Computed values

r2SCAN gives the Li_Ga–F_N center in wurtzite GaN (q = 0, point group Cs) an average Li–N bond length (3 bonds of the defect Li, 72-site supercell, single k-point) of 1.970 Å, an average F–Ga bond length (3 bonds of the defect F, 72-site supercell, single k-point) of 2.134 Å and a total magnetic moment (spin contribution) of 0 μ_B.